Calculated properties

## Ba4P2O in I4mm
r²SCAN+rVV10 results
remark: without LO-TO splitting
ω$_{max}$(Γ): 274 cm^-1

## Zn$_{3}$(AsO$_{4}$)$_{2}$·8H$_{2}$O in C2/m
r²SCAN+rVV10 results
remark: without LO-TO splitting
ω$_{max}$(Γ): 3492 cm^-1

## Cs1 P1 Pb1 S4 in Pnma
r²SCAN+rVV10 results
remark: has imaginary modes; without LO-TO splitting
ω$_{max}$(Γ): 571 cm^-1

## B2 K3 O12 Ta3 in P-62m
DFT-r2SCAN results
remark: without LO-TO splitting
ω$_{max}$(Γ): 1338 cm^-1

## Nowotny–Juza LiCdAs
DFT-r2SCAN results
remark: without LO-TO splitting
ω$_{max}$(Γ): 264 cm^-1

## B6 Cr1 O18 Sc1 Sr6 in R-3
r²SCAN+U results
remark: without LO-TO splitting
ω$_{max}$(Γ): 1317 cm^-1

## Ba1 Mg1 Se3 Sr1 in Pnma
r²SCAN+rVV10 results
remark: without LO-TO splitting
ω$_{max}$(Γ): 326 cm^-1

## La2 O5 Zr1 in Pnma
DFT-r2SCAN results
remark: without LO-TO splitting
ω$_{max}$(Γ): 657 cm^-1

## Ho1 O6 Rh1 Sr3 in R-3c
DFT-r2SCAN results
remark: without LO-TO splitting
ω$_{max}$(Γ): 584 cm^-1

## As1 Ca2 N1 Zn1 in P2$_{1}$/m
DFT-r2SCAN results
remark: without LO-TO splitting
ω$_{max}$(Γ): 631 cm^-1

## manganotantalite (manganese(II) tantalate)
r²SCAN+U results
remark: without LO-TO splitting
ω$_{max}$(Γ): 876 cm^-1

## Cl9 Rb3 Ru2 in P6$_{3}$/mmc
r²SCAN+rVV10 results
remark: without LO-TO splitting
ω$_{max}$(Γ): 351 cm^-1

## Ni2Mo3O8 in P63mc
r²SCAN+U results
remark: without LO-TO splitting
ω$_{max}$(Γ): 837 cm^-1

## bismuth scandium oxide in R3m
DFT-r2SCAN results
remark: without LO-TO splitting
ω$_{max}$(Γ): 617 cm^-1

## SrSe2F10 in C2/c
r²SCAN+rVV10 results
remark: without LO-TO splitting
ω$_{max}$(Γ): 658 cm^-1

## O12 Ru2 Sc1 Sr6 in C2/m
DFT-r2SCAN results
remark: without LO-TO splitting
ω$_{max}$(Γ): 810 cm^-1